1. magnesium indium selenide (space group P-42m): r2SCAN meta-GGA energy of formation -0.93 eV per atom
2. TlVS2O8 (space group C2/m): DFT-LDA (remark: doubtful: it includes the strain energy of another functional's geometry) energy of formation -1.78 eV per atom
3. NiPd3Ge4 (space group Pm): SOGGA11 (remark: doubtful: it includes the strain energy of another functional's geometry) energy of formation -0.50 eV per atom
4. AgCuIn4 (space group C2/m): r²SCAN+SOC (remark: doubtful: it includes the strain energy of another functional's geometry) energy of formation 0.01 eV per atom
5. CaPtSi3 (space group Cmmm): HSE06 hybrid DFT energy of formation -0.63 eV per atom
6. W2VSe4Te2 (space group P3m1): DFT-LDA (remark: doubtful: it includes the strain energy of another functional's geometry) energy of formation -0.46 eV per atom
7. Fe9Co2Ni (space group P4/mmm): DFT (PBEsol) energy of formation 0.00 eV per atom
8. Ga5AgSeS7 (space group R3m): HSE06 hybrid DFT energy of formation -0.59 eV per atom
9. Y2MnCo3 (space group R-3m): DFT-LDA energy of formation -0.19 eV per atom
10. MgV3N (space group Pm-3m): TPSS (remark: doubtful) energy of formation -0.33 eV per atom
11. gamma-Y2Si2O7 (space group P21/c): DFT-LDA (remark: doubtful: it includes the strain energy of another functional's geometry) energy of formation -3.55 eV per atom
12. Hg2Zn4SeTe5 (space group P3m1): WC energy of formation -0.33 eV per atom
13. Mn7Ru (space group I4/mmm): DFT (PBEsol) (remark: not the ground state; doubtful) energy of formation 0.03 eV per atom
14. MnN2Se2 (space group P-3m1): rev-vdW-DF2 energy of formation -0.27 eV per atom
15. C17H10N5O8Te4 (space group P-1): optB88-vdW (remark: doubtful: it includes the strain energy of another functional's geometry) energy of formation -0.07 eV per atom
16. Ni3Co4Ga (space group P4/mmm): r2SCAN meta-GGA energy of formation -0.07 eV per atom
17. BaScIrO6 (space group P312): DFT-LDA (remark: doubtful: it includes the strain energy of another functional's geometry) energy of formation -2.28 eV per atom
18. Ti4CdAg (space group Pmmn): DFT (PBEsol) energy of formation -0.08 eV per atom
19. Ca4Ag3Ge (space group R-3m): r2SCAN meta-GGA energy of formation -0.41 eV per atom
20. Hf3InC (space group Cmcm): r²SCAN-L (remark: doubtful: it includes the strain energy of another functional's geometry) energy of formation -0.60 eV per atom
21. SrPd2In (space group Pmmn): DFT (PBEsol) energy of formation -0.61 eV per atom
22. Ta2MnAu9 (space group P4/mmm): HSE06 hybrid DFT (remark: doubtful) energy of formation 0.12 eV per atom
23. Ba2LuBiO6 (space group C2/m): r2SCAN meta-GGA energy of formation -2.71 eV per atom
24. InGa6As7 (space group R3m): DFT (PBEsol) energy of formation -0.28 eV per atom